Calculated properties

Task: estimate the r2SCAN+rVV10 result for LuI2 [P-3m1, No. 164].
Answer: calculated bandgap 0.0 eV

Task: estimate the HSE06 result for calcite-type scandium orthoborate [R-3c, No. 167].
Answer: calculated bandgap 6.3 eV

Task: estimate the PBE result for příbramite (copper antimony diselenide).
Answer: calculated bandgap 0.5 eV
In the lab, it shows an optical gap of 1.05 eV (orthorhombic, single crystal, solvothermally grown).

Task: estimate the optB86b-vdW result for Ga2Al2SeS5 [Cm, No. 8].
Answer: calculated bandgap 1.5 eV

Task: estimate the r2SCAN result for Ba2TaSbO6 [Fm-3m, No. 225].
Answer: calculated bandgap 2.1 eV

Q: What does GW (G0W0@HSE06) give for ReSbO6 [R-3] (start: HSE06)?
A: The calculated bandgap is 3.4 eV.

Task: estimate the r2SCAN result for Si53Se [F-43m, No. 216].
Answer: calculated bandgap 0.0 eV

Task: estimate the PBE result for RePt2 [I4/mmm].
Answer: calculated bandgap 0.0 eV